Computed values

formula; system; functional; remark; minimum energy thermochemically required for the reaction at 0 K [eV]
gas-phase dissociative attachment (e + C₂F₅CH=CH₂ → H + CF₃CF₂CHCH⁻); parent molecule: 3,3,4,4,4-pentafluoro-1-butene; B2GP-PLYP-D3(BJ)//ωB97X-D3(BJ); not checked against measurements; 3.03
the gas-phase dissociative ionization e⁻ + Al(iPr)3 → Al(iPr)2⁺ + iPr + 2 e⁻; -; ωB97M-V//ωB97X-D3(BJ); not checked against measurements; 8.92